In$_6$NPSb$_4$ [#25], point defect Sn$_{Sb}$ (site 1 of 2), 1 in 8 | PET-MAD-S 1.6 (machine-learned potential) | substitutional energy 0.84 eV
ZrCu2Zn [Fm-3m], (110) surface, 6.5 Å film | PET-MAD-S 1.6 (machine-learned potential) | E$_{surf}$ 1.78 J/m²
RbLiRuF$_6$ [#149], (11$\bar{2}$0)-oriented surface, 7.9 Å film | PBEsol | magnetization M 0.37 μ_B/atom
V$_2$AuS$_4$ [#44], (100)-oriented surface, 6.3 Å film | PET-OMAD-S (machine-learned potential) | E$_{surf}$ 1.15 J/m²
BaPd$_2$Sn$_2$ [#129], (100)-oriented surface, 9.5 Å film | PBEsol | density of states within about 0.2 eV of the Fermi energy 0.608 states/eV per atom
Zr$_3$Nb$_2$N$_5$ [#12], (100)-oriented surface, 9.2 Å film | r2SCAN+D3(BJ)-ATM+SOC | density of states within about 0.2 eV of the Fermi energy 0.443 states/eV per atom
Mg4SnSe2STe2 [Pm] | r2SCAN | orientationally averaged effective hole mass (harmonic average) 0.633 m₀ | median energy of optical transitions 4.372 eV | mixing energy relative to Mg$_4$SnS$_3$Te$_2$ and Mg$_4$SnSe$_3$Te$_2$ in the R3m structure 3.827 meV atom⁻¹
Hf$_2$PdCu$_2$ [#127], (101)-oriented surface, 12.3 Å film | r2SCAN+SOC | work function φ 3.75 eV